Simulation summary

AgCuIn2Na12O8 (space group Amm2, orthorhombic) was studied in MACE-MPA-0 (machine-learned potential) (remark: without LO-TO splitting), where its highest zone-center phonon equals 589 cm⁻¹.

An isolated sheet of GeSe2 was studied in hybrid DFT (HSE06), where its calculated band gap equals 0.6 eV.

Within DFT-PBEsol, ordered Ta0.5Nb0.5P (space group Imm2, orthorhombic) (+0.5% strain applied along the [100] axis) (remark: doubtful: the k-mesh, or the interpolation on it, may be too coarse; without LO-TO splitting) is found to have a highest zone-center phonon of 399 cm⁻¹.

Within DFT-PBEsol, Sn8AuPd (space group C222, orthorhombic) (+0.8% strain applied along the [010] axis) is found to have a volume of 24 Å³ per atom.

bixbyite Mn2O3 (space group Ia-3, cubic) (+0.75% strain applied along the [001] axis) was studied in DFT-PBEsol, where its magnetic moment equals 1.6 μB per atom.

Within PBE+D3(BJ), ZrPb3S4Se4 (space group P3m1) is found to have a density of 6.597 g/cm³, a mean distance to the nearest neighbour of 2.747 Å, a lattice constant a of 3.900 Å, a lattice constant c of 22.10 Å and a mean distance from the Pb site to its 6 nearest neighbours of 2.791 Å.

Within DFT (r2SCAN), Zr5Mn5Si6 (space group P31m) (remark: doubtful: it includes the strain energy of another functional's geometry) is found to have a formation energy of -0.5 eV per atom.

Within DFT-PBE, TiVO4 (space group Cmmm, orthorhombic) is found to have a density of states within about 0.2 eV of the Fermi level of 0.483 states/eV per atom, a spin polarisation near the Fermi level of 99.61 % and a largest spin moment on one atom of 0.765 μB.

GeSb2S4 (space group R3m, rhombohedral) was studied in HSEsol, where its calculated smallest direct gap equals 0.331 eV.

Sc2GaN3 (space group P3m1, trigonal) was studied in PET-OMAD-S (machine-learned potential), where its volume equals 13 Å³ per atom.

cubic K2SnBr6 (space group Fm-3m) (+1.6% biaxial strain in the (001) plane, other dimensions held) was studied in SevenNet-0 (machine-learned potential), where its energy relative to the unstrained cell equals 1.177 meV/atom and its mean in-plane stress, positive in tension equals 0.317 GPa.

Within PBE0@PBE, α-NaOH is found to have a calculated band gap of 5.6 eV.

Within DFT-PBEsol, SnBi (space group R-3m) (remark: doubtful: it includes the strain energy of another functional's geometry) is found to have a formation energy of 0.1 eV per atom.

ScAl3C3 (space group P63/mmc) was studied in DFT-PBEsol (remark: without LO-TO splitting), where its highest zone-center phonon equals 786 cm⁻¹.

AlRu (space group R-3m) was studied in DFT (LDA), where its density of states within about 0.2 eV of the Fermi level equals 0.725 states/eV per atom and its mean Fermi velocity equals 4.327 10⁵ m/s.

Within DFT (r2SCAN), SnGeS3Se (space group P1, triclinic) (-1.5% (001) biaxial strain) (remark: doubtful) is found to have a hole mass (harmonic mean over directions) of 0.970 m_e.